Simulation summary

La$_{2}$Ag$_{4}$ZnGa [R$\bar{3}$m] by LDA -> a-axis lattice constant 4.994 Å, unit cell dimension c 22.91 Å, calculated density 8.498 g/cc, mean NN distance 2.765 Å
ZrTiS$_{2}$Se$_{2}$ [P$\bar{3}$m1] by PBE+D3(BJ) -> a-axis lattice constant 3.545 Å, unit cell dimension c 11.55 Å, calculated density 4.770 g/cc, mean NN distance 2.555 Å